Computed values

## iron cobalt germanide (Fe3Co4Ge2) (space group P-3m1)
PET-OMat-S (machine-learned potential) results
formation energy: -0.14 eV per atom

## intermetallic TaV2Mn (space group Immm)
MACE-MPA-0 (machine-learned potential) results
formation energy: -0.12 eV per atom

## InSeS (space group P21/c)
PBEsol+D3(BJ) results
formation energy: -0.43 eV per atom

## Ga2Se2S (space group Cm)
PET-MAD-S 1.6 (machine-learned potential) results
formation energy: -0.73 eV per atom

## Zn3CdO2SeS (space group P1)
r2SCAN+D3(BJ)-ATM results
remark: doubtful: it includes the strain energy of another functional's geometry
formation energy: -1.14 eV per atom

## Hf2PtS3Se3 (space group P3m1)
vdW-DF-C09 results
remark: doubtful: it includes the strain energy of another functional's geometry
formation energy: -1.21 eV per atom

## intermetallic CrRh5 (space group Cmmm)
PET-OMat-S (machine-learned potential) results
formation energy: -0.08 eV per atom

## Al4AsS3 (space group I4/mmm)
SCAN+rVV10 results
formation energy: -0.60 eV per atom

## hafnium titanium tin sulfide (HfTiSnS6) (space group R3)
r2SCAN+D3(BJ) results
formation energy: -1.29 eV per atom

## intermetallic Na2HgBi (space group Cmcm)
SevenNet-0 (machine-learned potential) results
remark: doubtful: it relaxed to a cell whose proportions differ from the given one's by over 8%
formation energy: -0.33 eV per atom

## calcium copper zinc oxide (Ca2CuZnO4) (space group P4/mmm)
r²SCAN results
formation energy: -1.95 eV per atom

## zirconium tungsten molybdenum silicide (ZrWMo2Si8) (space group P4/mmm)
GGA-PBEsol results
formation energy: -0.54 eV per atom

## MnP-type ZrTe
r²SCAN results
formation energy: -1.02 eV per atom

## potassium lithium tin selenide (K2Li2SnSe4) (space group C2/m)
SOGGA results
formation energy: -0.93 eV per atom

## scandium indium lead bromide (ScInPbBr6) (space group P312)
GGA-PBEsol results
formation energy: -1.34 eV per atom

## Y6TeO12 (space group R-3)
GGA-PBEsol results
formation energy: -3.21 eV per atom

## intermetallic Mg4Bi (space group P-3m1)
GGA-PBEsol results
formation energy: -0.01 eV per atom

## SnZrICl5 (space group P1)
HSE06 results
formation energy: -1.49 eV per atom

## AgAs (space group P-3m1)
HSE06 results
remark: doubtful: it includes the strain energy of another functional's geometry
formation energy: 0.20 eV per atom

## calcium lanthanum palladium arsenide (CaLaPd2As2) (space group P-3m1)
WC results
remark: doubtful: it includes the strain energy of another functional's geometry
formation energy: -1.13 eV per atom

## Ga3Al2P3Sb2 (space group R3m)
r²SCAN results
formation energy: -0.38 eV per atom

## intermetallic AgAu5In (space group Cm)
vdW-DF2 results
formation energy: -0.06 eV per atom

## intermetallic CdSm2Y (space group P4mm)
GGA-PBEsol results
formation energy: -0.17 eV per atom

## rubidium gold bromide (Rb2AuBr) (space group R-3m)
LDA results
formation energy: -1.03 eV per atom